DFT results

Within HSE06+D3, C6H4F4Br2Bi2 (space group P-1) (remark: doubtful) is found to have a direction-averaged hole mass m_h (harmonic mean) of 1.901 m₀.
Within SCAN, B2 strontia is found to have a direction-averaged hole mass m_h (harmonic mean) of 0.788 m₀.
MgB2GeN4 (space group I-42m) was studied in mBJ, where its direction-averaged hole mass m_h (harmonic mean) equals 0.818 m₀.
Within HLE16, Cs2Rb2HgSb2 (space group R-3m) is found to have a direction-averaged hole mass m_h (harmonic mean) of 1.884 m₀.
calcium astatide (CaAt2) (space group P-3m1) (+1% equibiaxial strain in (0001)) was studied in LDA, where its direction-averaged hole mass m_h (harmonic mean) equals 0.560 m₀.
Within r²SCAN, Ca2TiO4 (space group P4122) (+0.5% uniaxial strain along [001]) (remark: doubtful) is found to have a direction-averaged hole mass m_h (harmonic mean) of 2.142 m₀.
SiGeS4 (space group I-4) (-3% biaxial strain in the (100) plane) was studied in LDA, where its direction-averaged hole mass m_h (harmonic mean) equals 1.040 m₀.
Within PBEsol, pyrite-type platinum pernitride (+1.5% strain applied along the [001] axis) (remark: doubtful) is found to have a direction-averaged hole mass m_h (harmonic mean) of 0.253 m₀.
Within r²SCAN, BaMoSe4 (space group I41/a) is found to have a direction-averaged hole mass m_h (harmonic mean) of 1.006 m₀.
C4H5BrClN3 (space group P-1) (0.5 GPa) was studied in r²SCAN+D3(BJ) (remark: doubtful), where its direction-averaged hole mass m_h (harmonic mean) equals 1.513 m₀.
Within rVV10, C14H10Br2 (space group P21/c) (1 GPa) is found to have a direction-averaged hole mass m_h (harmonic mean) of 3.825 m₀.
Within r²SCAN, CaAc2O4 (space group I4/mmm) (remark: doubtful) is found to have a direction-averaged hole mass m_h (harmonic mean) of 0.955 m₀.
Within PBEsol, Mg2AlBiO6 (space group R3) (+1.6% equibiaxial strain in (0001)) (remark: doubtful) is found to have a direction-averaged hole mass m_h (harmonic mean) of 2.152 m₀.
Within GLLB-SC, carbon diselenide (CSe2) (space group P42/mnm) (3 GPa) (remark: doubtful) is found to have a direction-averaged hole mass m_h (harmonic mean) of 0.593 m₀.
Within r²SCAN, a 2D form of ordered W0.5Mo0.5S1.5Se0.5 (uniaxial strain of -2% in the sheet plane, transverse to the shortest primitive vector) is found to have a direction-averaged hole mass m_h (harmonic mean) of 0.494 m₀, a ΔE vs. the undeformed cell of 5.156 meV/atom and a uniaxial stress as force per unit width (positive for tension) of -2.810 N/m.
AuInGeSe4 (space group I-4) was studied in r²SCAN, where its direction-averaged hole mass m_h (harmonic mean) equals 0.507 m₀.
Sc2S2Se (space group Immm) (+3% shear strain between [001] and [100]) was studied in SCAN+rVV10 (remark: doubtful), where its direction-averaged hole mass m_h (harmonic mean) equals 0.353 m₀.
Within PBEsol+D3(BJ), CH3Cl3Sn (space group Pnma) ([001]–[010] shear strain: +2.4%) (remark: doubtful) is found to have a direction-averaged hole mass m_h (harmonic mean) of 1.740 m₀.
Within mBJ, SrLa2SnO6 (space group R3) (remark: doubtful) is found to have a direction-averaged hole mass m_h (harmonic mean) of 2.093 m₀.
NaCuBi2O2S2 (space group P-4m2) was studied in PBEsol+D3(BJ), where its direction-averaged hole mass m_h (harmonic mean) equals 0.818 m₀.
scheelite-type strontium tungstate (-1.5% strain applied along the [110] axis) was studied in PBEsol (remark: doubtful), where its direction-averaged hole mass m_h (harmonic mean) equals 2.282 m₀.
Pb2Cd2SnS5 (space group I4mm) was studied in r²SCAN, where its direction-averaged hole mass m_h (harmonic mean) equals 0.271 m₀.
Within r²SCAN, BP (space group P63/mmc) is found to have a direction-averaged hole mass m_h (harmonic mean) of 0.363 m₀.
Within WC, CsTaCl6 (space group F-43m) (remark: doubtful) is found to have a direction-averaged hole mass m_h (harmonic mean) of 3.015 m₀.
Within HSE06+D3, nitrogen dioxide (NO2) (space group P-1) (remark: doubtful) is found to have a direction-averaged hole mass m_h (harmonic mean) of 1.611 m₀.
Within TPSS, Pb3S2Te (space group Immm) is found to have a direction-averaged hole mass m_h (harmonic mean) of 0.126 m₀.
Within WC, Hf3ZrO8 (space group R-3m) (at 15 GPa) is found to have a direction-averaged hole mass m_h (harmonic mean) of 0.706 m₀.
Within r²SCAN+D4, C14H8S2 (space group P21/c) (on the lattice of C14H8Se2) is found to have a direction-averaged hole mass m_h (harmonic mean) of 4.595 m₀.
RbLaSe2 (space group R-3m) (at the lattice parameters of RbLaS2) was studied in r²SCAN, where its direction-averaged hole mass m_h (harmonic mean) equals 0.616 m₀, its G_H equals 25.30 GPa, its VRH Young's modulus equals 65.85 GPa, its C11 equals 92.59 GPa and its C12 equals 34.07 GPa.
Within BEEF-vdW, Ba2LuBiO6 (space group C2/m) (remark: doubtful) is found to have a direction-averaged hole mass m_h (harmonic mean) of 1.263 m₀.
GaB3NPAs2 (space group Cm) was studied in r²SCAN, where its direction-averaged hole mass m_h (harmonic mean) equals 0.283 m₀ and its median energy of optical transitions equals 5.556 eV.
Within r²SCAN, PbTi2SnO6 (space group Fm-3m) is found to have a direction-averaged hole mass m_h (harmonic mean) of 0.421 m₀.